Compound & Space group & Case & Method & Result \\
\hline
monoclinic TiClF$_3$ & C2/m & - & r2SCAN+rVV10 & mean atomic volume 16.5 Å^3/atom \\
WMo2Si6 & I4/mmm & - & DFT (r2SCAN) & bulk modulus 225 GPa \\
NdCo4B & P6/mmm & - & DFT (r2SCAN) & volumetric mass density 8.51 g/cc \\
rhombohedral Hg$_2$ZnWO$_6$ & R-3 & - & hybrid DFT (HSE06) & calculated energy gap 2.78 eV \\
tetragonal BiMnO$_2$Br & P4mm & element: Mn & r2SCAN+U+V (U and V by linear response) & fundamental gap from Hubbard-corrected r2SCAN (r2SCAN+U+V) 1.94 eV \\
monoclinic YCu$_3$Ga$_4$O$_{12}$ & C2/m & - & DFT (r2SCAN) & volumetric mass density 5.37 g/cc; formation energy with respect to competing phases 51 meV/atom; cohesive energy 4.80 eV per atom \\
hexagonal CaAgAs & P-62m & - & DFT (r2SCAN) & volumetric mass density 5.77 g/cc; formation energy with respect to competing phases -43 meV/atom; cohesive energy 3.51 eV per atom; electronic DOS g(E$_F$) 0.00 per eV per atom \\
orthorhombic BaMnO$_2$ & Ima2 & - & hybrid DFT (HSE06) & calculated minimum direct energy gap 2.76 eV \\
Rb2ScSbS4 & R-3m & - & r2SCAN+rVV10 & magnetization M 0.00 μB per atom \\
orthorhombic YMgIr$_4$B$_4$ & F222 & no spin & DFT (r2SCAN) & bulk modulus 200 GPa \\
cubic MoF$_4$ & Im-3m & - & r2SCAN+U & magnetization M 0.00 μB per atom \\
Na2AgFeF6 & P21/c & - & DFT (r2SCAN) & formation energy from the elements -2.50 eV per atom \\